Computed values

[DFT-HSE06] Cs4PtSn4 in P42/n, tetragonal: calculated minimum vertical gap between the valence and conduction bands = 0.91 eV